gaseous C2HCl3, name: trichloroethylene by PBE0-D3(BJ)//ωB97X-D3(BJ) (remark: not checked against measurements) -> anion vertical detachment energy 2.92 eV